Within r2SCAN meta-GGA, a neutral Mn vacancy defect (Vac_Mn) in CoMnO3 in R-3 (40-atom supercell) is found to have a mean outward displacement of first-shell atoms from the defect site of 0.189 Å and a maximum host-atom displacement of 0.266 Å. Neutral Ca on the Pt site (Ca_Pt) in CaLaPt2Ni6B2 in P6/mmm (36-atom supercell) was studied in r2SCAN meta-GGA, where its mean outward displacement of first-shell atoms from the defect site equals 0.091 Å and its maximum host-atom displacement equals 0.223 Å. Within r2SCAN meta-GGA, neutral Ti on the Mo site (Ti_Mo) in TiTaMo2Co12 in P-6m2 (48-atom supercell) is found to have a mean outward displacement of first-shell atoms from the defect site of 0.013 Å and a maximum host-atom displacement of 0.016 Å. Within r2SCAN meta-GGA, a neutral Zn vacancy defect (Vac_Zn) in Sr2ZnIn2 in C2/m (30-atom supercell) is found to have a mean outward displacement of first-shell atoms from the defect site of 0.119 Å and a maximum host-atom displacement of 0.226 Å.